First-principles data

crystal; system; functional; bond length from Ti to the ligand's O [Å]; shortest bond length from Ti to water [Å]; longest bond length from Ti to water [Å]
Ti(NO₃)(H₂O)₅²⁺ (aq); "pentagonal bipyramidal, doublet, ligand bound by 2 O; ligand, in any protonation state: nitrate"; B3LYP-D4/C-PCM with no outer waters; 2.175; 2.070; 2.123